## Cs7Fe4Te8 [Cmm2]
PBE results
largest atomic moment: 3.00 μB
magnetisation: 0.01 T
lead of parallel spins over the best other order: -42 meV per magnetic atom

## InLi3 [R-3m]
PBE results
volume: 18 Å³/atom

## C2LaLiN4 [P21/m]
r2SCAN results
volume: 14 Å³/atom

## CoMnO7P2 [C2]
r2SCAN results
density: 3.93 g/cm³
energy above competing phases: -3 meV/atom
cohesive energy: 5.31 eV/atom

## AgPaS3 [Cmcm]
r2SCAN results
formation energy: -1.3 eV/atom

## Fe5NiO8 [Cm]
r2SCAN+U results
largest atomic moment: 4.00 μB
magnetisation: 1.07 T

## AlMnO5Si [Pnnm]
r2SCAN+U results
volume: 12 Å³/atom

## CaF4Pd [I4/mcm]
r2SCAN+rVV10 results
net magnetic moment: 0.0 μB/atom